DFT results

We ran r²SCAN on V2NbSb (space group Ama2) and found that its heat of formation is -0.26 eV/atom.